DFT results

PET-OMat-S (machine-learned potential) predicts that GeScSbSe4 [I-4m2] has an energy of formation of -0.7 eV per atom.
PBE+D3(BJ) gives As1 Hg6 P1 [#187] an energy of formation of 0.3 eV per atom.
PBEsol gives Ir1 Ru2 [#71] (remark: doubtful: it includes the strain energy of another functional's geometry) an energy of formation of 0.0 eV per atom.
LDA predicts that Zn5S3Se2 [Cm] has an energy of formation of -0.8 eV per atom.